Computed values

At the hybrid DFT (HSE06) level, Nb3Mo3CuAl (Pmm2) (remark: doubtful: it includes the strain energy of another functional's geometry) shows a formation energy of 0.0 eV per atom.
According to vdW-DF3-opt2, scandium aluminate (ScAlO3) (No. 161) has a hole mass (harmonic mean over directions) of 1.117 m_e, a shear modulus (Hill average) of 101.8 GPa, a Young's modulus (Hill average) of 258.4 GPa, an elastic constant C11 of 377.2 GPa, an elastic constant C12 of 173.5 GPa and an elastic constant C13 of 97.40 GPa. When ScAlO3 (perovskite, Pnma) is measured, the shear modulus is 140 GPa (isotropic aggregate).
At the hybrid DFT (HSE06) level, MgS (I-4m2) (on the lattice of MnS) shows a calculated band gap of 4.6 eV.
According to HISS, Zr2PdNiZn2In2 (P-4m2) has a volume of 17 Å³ per atom.
At the LDA (VWN) level, YBiO2I2 (P4mm) shows an electron effective mass of 0.23 electron masses.
At the r2SCAN+D4 level, copper(II) sulfide (CuS) (No. 131) shows a calculated band gap of 0.0 eV.
According to DFT (PBEsol), FrKBr2 (No. 166) has a static dielectric constant of 6.
According to WC, germanium dioxide (GeO2) (No. 205) has a lowest optical phonon at the zone centre (negative if imaginary) of 179.1 cm⁻¹.
According to DFT (r2SCAN), Mg2Zr2Al (I4/mmm) has a lattice constant a of 3.039 Å, a lattice constant c of 22.90 Å, a density of 4.054 g/cm³ and a mean distance to the nearest neighbour of 2.981 Å.
According to DFT (r2SCAN), cubic lead fluoride has a Poisson's ratio (Hill average) of 0.357, a longitudinal speed of sound in a polycrystal of 3.767 km/s, a transverse speed of sound in a polycrystal of 1.777 km/s and an elastic Debye temperature of 230.3 K. Experiment gives it a Poisson's ratio of 0.33 (β), a longitudinal speed of sound of 3.407 km/s (fluorite, 298 K, Hill average of single-crystal elastic constants, resonance), a transverse speed of sound of 1.717 km/s (fluorite, 300 K, Hill average of single-crystal elastic constants, ultrasonic pulse) and a Debye temperature of 219 K (cubic).
At the HISS level, RbBiIn2I6 (No. 146) (remark: without LO-TO splitting) shows a highest zone-center phonon of 111 cm⁻¹.
At the DFT (PBEsol) level, zinc tin phosphide (ZnSnP2) (No. 160) (remark: doubtful: it relaxed to a cell whose proportions differ from the given one's by over 8%) shows a volume of 22 Å³ per atom.
At the hybrid DFT (HSE06) level, YScIn2N4 (No. 123) shows a volume of 13 Å³ per atom.
At the DFT (r2SCAN) level, CdIr2Sn2 (P-3m1) (+3% biaxial strain in the (0001) plane) shows a lattice constant a of 4.650 Å, a lattice constant c of 5.349 Å, a density of 12.17 g/cm³, a mean distance to the nearest neighbour of 2.677 Å, a shortest distance from Ir to its first shell of neighbours of 2.636 Å and a longest distance from Ir to its first shell of neighbours of 2.842 Å.
At the DFT (r2SCAN) level, barium digermanide (BaGe2) (No. 166) shows a density of states within about 0.2 eV of the Fermi level of 0.181 states/eV per atom and a mean Fermi velocity of 3.929 10⁵ m/s.
At the PET-OMat-S (machine-learned potential) level, LuPdAs (Pnma) shows an elastic Debye temperature of 272.9 K.
According to r2SCAN+D3(BJ)-ATM, CsLiPdF6 (No. 149) (remark: doubtful) has a hole mass (harmonic mean over directions) of 5.786 m_e.
At the DFT (r2SCAN) level, CdPO2Cl (No. 11) shows a hole mass (harmonic mean over directions) of 1.291 m_e.
According to DFT (r2SCAN), Hg4SnSe5 (No. 139) has a calculated band gap of 0.0 eV.
According to DFT (PBEsol), ordered In0.25Ga0.75P0.75Sb0.25 (No. 156) (remark: without LO-TO splitting) has a highest zone-center phonon of 362 cm⁻¹.
At the DFT (r2SCAN) level, LaCoPt2Al2 (No. 66) shows a formation energy of -0.9 eV per atom.
According to optB86b-vdW, AlBNP (No. 25) (-1.2% uniaxial strain along [001]) has a density of states within about 0.2 eV of the Fermi level of 0.159 states/eV per atom and a mean Fermi velocity of 8.672 10⁵ m/s.
According to AM05, Y2Co2Cu (No. 71) (remark: doubtful: it includes the strain energy of another functional's geometry) has a formation energy of -0.2 eV per atom.
At the PET-OMat-S (machine-learned potential) level, RbAu3Si (No. 160) (+1% biaxial strain in the (11-20) plane) shows an energy relative to the unstrained cell of 1.157 meV/atom and a mean in-plane stress, positive in tension of 0.764 GPa.
At the BEEF-vdW level, BiScO2S (No. 99) shows an elastic constant C11 of 160.3 GPa, an elastic constant C12 of 69.79 GPa, an elastic constant C13 of 61.99 GPa, an elastic constant C33 of 113.3 GPa and an elastic constant C44 of -16.80 GPa.
At the OFR2 level, CaScS2 (No. 166) shows a formation energy of -2.1 eV per atom.
At the DFT (PBEsol) level, SnSi7 (P3m1) (+2.4% biaxial strain in the (0001) plane) shows a density of states within about 0.2 eV of the Fermi level of 0.094 states/eV per atom, an energy relative to the unstrained cell of 14.13 meV/atom and a mean in-plane stress, positive in tension of 4.205 GPa.
According to DFT (r2SCAN), Ga4Se3S2 (No. 12) has a formation energy of -0.5 eV per atom.
According to MACE-MPA-0 (machine-learned potential), CGe2Si5 (No. 25) has a formation energy of 0.2 eV per atom.
According to PET-OMAD-S (machine-learned potential), ordered Ga0.25Al0.75Sb (No. 8) has a bulk modulus of 50 GPa.
According to DFT (PBEsol), SrAlGaS4 (No. 23) has a formation energy of -1.3 eV per atom.
According to PET-OMat-S (machine-learned potential), Cu2InGaTe4 (I-42m) has an elastic constant C44 of 28.89 GPa, a Poisson's ratio (Hill average) of 0.306, a longitudinal speed of sound in a polycrystal of 3.544 km/s, a transverse speed of sound in a polycrystal of 1.873 km/s and an elastic Debye temperature of 201.4 K.